Formula  Space group  Method  Result
FeCoB(100) surface  Fmmm, #69  DFT (r2SCAN)  surface energy 2.8 J/m²
CaAlSiO3N  Pnma, #62  DFT (r2SCAN)  average volume per atom 9 A^3/atom